DFT results

1. tetragonal Zr2Al (space group I4/mcm, no. 140), -0.8% (001) biaxial strain: GGA-PBEsol theoretical band gap 0.0 eV [experiment: unstrained Zr2Al (phase not stated): band gap 0 eV (metallic, no gap)]